{"compound": "SrVI4", "space_group": "P2/m", "method": "PBEsol+DMFT", "calculated band gap [eV]": 2.5}
{"compound": "ordered ZrAuAl1.5Ga0.5", "space_group": "Fmmm", "method": "PET-MAD-S 1.6 (machine-learned potential)", "bulk modulus [GPa]": 110}
{"compound": "Pb2CdCl6", "space_group": "P-31m", "method": "HSE06", "calculated band gap [eV]": 4.1}
{"compound": "Al3GaN3P", "space_group": "P1", "method": "PBEsol", "remark": "doubtful: the gap is so narrow that the bands may be crossed or inverted", "calculated band gap [eV]": 0.1}
{"compound": "CaScMg4Cu4", "space_group": "P-1", "method": "PBEsol+U+SOC", "density of states within about 0.2 eV of the Fermi level [states/eV per atom]": 0.566}
{"compound": "CrCo5", "space_group": "Amm2", "method": "MEAM (force field)", "bulk modulus [GPa]": 200}
{"compound": "SrCuS2", "space_group": "P4/mmm", "method": "r2SCAN", "energy of formation [eV/atom]": -1.2}
{"compound": "ordered AlP0.5As0.5", "space_group": "Pmn21", "system": "-2.4% [010] uniaxial strain", "method": "PBEsol+D3(BJ)", "mean electron mass [m_e]": 0.32}
{"compound": "FeIrMnGa", "space_group": "F-43m", "method": "optB88-vdW", "remark": "doubtful: it includes the strain energy of another functional's geometry", "energy of formation [eV/atom]": -0.1}
{"compound": "UHg2", "space_group": "P6/mmm", "method": "HISS", "net moment [μB/atom]": 1.1}
{"compound": "VHf3S7Se", "space_group": "P3m1", "method": "rVV10", "net moment [μB/atom]": 0.1}
{"compound": "NbAs", "space_group": "I41md", "method": "BEEF-vdW", "energy of formation [eV/atom]": -0.6}
{"compound": "PtPd2Cu9", "space_group": "P4/mmm", "system": "-3% [100] uniaxial strain", "method": "EAM (force field)", "energy relative to the unstrained cell [meV/atom]": 1.561, "uniaxial stress, positive in tension [GPa]": -1.324}
{"compound": "CrBiTe2", "space_group": "R-3m", "method": "r2SCAN", "volume [Å³/atom]": 30}
{"compound": "CaRhP", "space_group": "P42/mmc", "method": "PBEsol", "calculated band gap [eV]": 0.0}
{"compound": "Re3Ir", "space_group": "Pm-3m", "system": "ε_biax = -2% in the (001) plane", "method": "PBEsol", "density of states within about 0.2 eV of the Fermi level [states/eV per atom]": 0.721, "mean Fermi velocity [10⁵ m/s]": 5.600, "energy relative to the unstrained cell [meV/atom]": 23.44, "mean in-plane stress, positive in tension [GPa]": -13.29}
{"compound": "In2Ge2O5", "space_group": "P-3m1", "method": "rev-vdW-DF2", "hole mass (harmonic mean over directions) [m_e]": 1.194, "median energy of the optical transitions [eV]": 4.018}
{"compound": "Nb3Fe2Au", "space_group": "P4/mmm", "method": "MS-PBEl", "density of states within about 0.2 eV of the Fermi level [states/eV per atom]": 0.796, "spin polarisation near the Fermi level [%]": 3.89, "largest spin moment on one atom [μB]": 0.978}
{"compound": "AgAuSn", "space_group": "F-43m", "method": "RPA@r2SCAN", "energy of formation [eV/atom]": 0.0}
{"compound": "C12H6N2O2S2", "space_group": "P21/c", "system": "at 2 GPa", "method": "rVV10", "remark": "doubtful: the cell isn't fully relaxed", "hole mass (harmonic mean over directions) [m_e]": 4.674}
{"compound": "Mn2Pd4InSn", "space_group": "R-3m", "system": "no spin", "method": "LDA", "remark": "doubtful: it includes the strain energy of another functional's geometry", "energy relative to the ferromagnetic start [meV per Mn atom]": 1413}
{"compound": "La9Ni2Sn3", "space_group": "P-3m1", "method": "r2SCAN", "density [g/cm³]": 6.594, "mean distance to the nearest neighbour [Å]": 2.882, "lattice constant a [Å]": 7.424, "lattice constant c [Å]": 9.094, "mean distance from the Ni site to its 6 nearest neighbours [Å]": 2.673}
{"compound": "ordered CdS0.8Se0.2", "space_group": "R3m", "system": "ε_biax = +0.5% in the (0001) plane", "method": "PBEsol", "volume [Å³/atom]": 26}
{"compound": "Ba5YC6", "space_group": "C2/m", "system": "+0.75% [010] uniaxial strain", "method": "PBEsol", "density of states within about 0.4 eV of the Fermi level [states/eV per atom]": 1.122, "energy relative to the unstrained cell [meV/atom]": 0.074, "uniaxial stress, positive in tension [GPa]": 0.173}
{"compound": "Ni3In2Bi", "space_group": "P6/mmm", "system": "ε_biax = +2.25% in the (0001) plane", "method": "MACE-MPA-0 (machine-learned potential)", "energy relative to the unstrained cell [meV/atom]": 8.434, "mean in-plane stress, positive in tension [GPa]": 3.122}
{"compound": "CaC2", "space_group": "I4/mmm", "system": "at 6 GPa", "method": "GW (G0W0 from PBE)", "calculated band gap [eV]": 2.5}
{"compound": "chalcopyrite AgInS2", "space_group": "I-42d", "system": "+0.75% biaxial strain in the (001) plane", "method": "PET-OMAD-S (machine-learned potential)", "energy relative to the unstrained cell [meV/atom]": 0.341, "mean in-plane stress, positive in tension [GPa]": 0.304}
{"compound": "Nb2MoO8", "space_group": "Cmm2", "system": "ε_biax = +2% in the (001) plane", "method": "PBEsol", "mean electron mass [m_e]": 0.69}
{"compound": "Rb2PdH6", "space_group": "Fm-3m", "system": "+1% biaxial strain in the (001) plane, other dimensions held", "method": "HSE06", "mean distance to the nearest neighbour [Å]": 1.952, "shortest distance from Pd to its first shell of neighbours [Å]": 1.625, "longest distance from Pd to its first shell of neighbours [Å]": 1.625}
{"compound": "Hf3AlAs", "space_group": "Cmcm", "method": "r2SCAN+SOC", "density of states within about 0.2 eV of the Fermi level [states/eV per atom]": 0.574}
{"compound": "YAgAl", "space_group": "P63/mmc", "system": "constrained to the YZnAl lattice", "method": "LDA", "density of states within about 0.2 eV of the Fermi level [states/eV per atom]": 0.711}
{"compound": "ordered HgSnS1.5Te0.5", "space_group": "P4mm", "method": "r2SCAN", "density of states within about 0.2 eV of the Fermi level [states/eV per atom]": 0.305}